r2SCAN+rVV10 predicts that Sr incorporated on the Mo sublattice (SrMo) in hexagonal MoTe2 (remark: this charge state isn't settled) has a QTAIM charge of the Sr atom with the defect in the 0 charge state of 1.26 e and a QTAIM charge of the Sr atom with the defect in the -1 charge state of 1.24 e.